[r²SCAN with HSE06 band edges] interface between YPt3 and GaN (0001) (remark: this method failed its lab check): electron barrier = 1.32 eV, hole barrier = 1.84 eV
[r²SCAN+rVV10 with HSE06 band edges] Rb2Se (111) (Fm-3m) covered by SrMg2Bi2 (0001) (P-3m1): valence offset (film less substrate) = 1.91 eV, conduction offset (film less substrate) = -0.15 eV